First-principles data

The magnesium-titanium pair (Mg$_\text{Si}$–Ti$_\text{Si}$) in 4H-SiC [P6$_{3}$mc, hexagonal] (4H polytype, charge -1, spin 1/2, on the quasi-cubic site of Si and the quasi-cubic site of Si, about C1 symmetry, nucleus: C with 4 Si at 1.88 to 1.90 Å, 2.88 Å from the atom with the most spin) was studied in HSE06, where its principal ¹³C hyperfine value (smallest in size) equals 7.29 MHz, its principal ¹³C hyperfine value (middle in size) equals 7.44 MHz, its principal ¹³C hyperfine value (largest in size) equals 25.5 MHz and its core-polarization part of the isotropic ¹³C hyperfine coupling equals -6.45 MHz.